DFT results

MoRu3Si2(101) surface in P4/mmm, no. 123, 11.0 Å slab by LDA → work function Φ 4.60 eV
YSc2Ni3(110) surface in P4/mmm, no. 123, 9.0 Å slab by HSE06 → work function Φ 3.29 eV
TaAsTe(001) surface in Immm, no. 71, 6.4 Å slab by MS0 → work function Φ 4.74 eV
MnNiSTe in R3m, sheet, 2 layers by r2SCAN+rVV10 (remark: doubtful) → work function Φ 4.86 eV
Sr3PdSn3Bi2(10-10) surface in P-62m, no. 189, 21.2 Å slab by PBEsol → work function Φ 2.94 eV
RhPt5 in P4/mmm, (110) surface, 5.8 Å film by r2SCAN+SOC → work function Φ 5.55 eV
Ag3Sn4 in C2/m, (001) surface, 5.5 Å film by PBEsol → work function Φ 4.30 eV
Ti3Au4Al(100) surface in I4/mmm, no. 139, 4.4 Å slab by PBEsol → work function Φ 4.44 eV
V6Mo(100) surface in C2/m, no. 12, 8.9 Å slab by PBEsol → work function Φ 4.00 eV
Pd6SiSb2(10-10) surface in P-62m, no. 189, 18.1 Å slab by r2SCAN → work function Φ 4.70 eV
ScZrN2(110) surface in P4/mmm, no. 123, 6.8 Å slab by r2SCAN+SOC → work function Φ 2.05 eV
YPt4Ge, (001) film, about 14 Å thick (on the ordered crystal's own axes), with La for the outermost Y by WC → work function Φ 2.94 eV
TiPd4Al3(11-20) surface in R-3m, no. 166, 6.5 Å slab by r2SCAN+SOC → work function Φ 4.60 eV
Zr6PdTe2 in P-62m, (10-10) surface, 6.7 Å film by PBEsol → work function Φ 3.70 eV
BaNi3P2 in C2/m, (100) surface, 6.6 Å film by r2SCAN+rVV10 → work function Φ 2.44 eV
Sc3Zn4Si2(10-10) surface in P-62m, no. 189, 11.1 Å slab by r2SCAN+D3(BJ)-ATM → work function Φ 3.37 eV
Pd2InGa in P63/mmc, (10-10) surface, 10.8 Å film by HSE06 → work function Φ 4.38 eV
HfSbTe4 in C2/m, no. 12, sheet, 1 ML by r2SCAN+rVV10 → work function Φ 5.37 eV
Ti2IrGe2(101) surface in P4/mnc, no. 128, 9.6 Å slab by r2SCAN → work function Φ 4.59 eV
La2Ir(10-10) surface in P-3m1, no. 164, 7.3 Å slab by HSE06 → work function Φ 2.58 eV
Ge2Te3(11-20) surface in R-3m, no. 166, 4.1 Å slab by PBEsol → work function Φ 5.01 eV
SrLaPt2As2(11-20) surface in P-3m1, no. 164, 8.6 Å slab by AM05 → work function Φ 3.67 eV
La6AuAg2 in P-3m1, (10-11) surface, 8.5 Å film by PBEsol → work function Φ 2.72 eV
ScRuCoP2 in I-4m2, (100) surface, 3.8 Å film by r2SCAN → work function Φ 4.39 eV